Q: What does r²SCAN+D4 give for GaB15Se16 (space group Cm)?
A: The shear modulus is 35 GPa and the Young's modulus is 85 GPa.

Q: What does the study of a defect (r²SCAN, against HSE06's band edges) give for a Cr substitutional on Ga in Ga7BN8 (space group Cm)?
A: The defect's formation energy in mid-gap, under the growth that favours it is 1.12 eV.

Task: estimate the r²SCAN+U result for a neutral vacant O site in SnMnZnO4 (space group P4_122).
Answer: change of the net moment by a vacancy 0.00 μB

Task: estimate the r²SCAN result for 6H-silicon carbide.
Answer: shear modulus 203 GPa and Young's modulus 469 GPa
In experiments on it, the shear modulus is 195 GPa (α (mainly 6H), ceramic, hot-pressed, Al-based sintering aid, ultrasonic wave speeds) and the Young's modulus is 410 GPa (α (mainly 6H), ceramic, 99.3% dense, sintered with 3700 ppm B, minor graphite).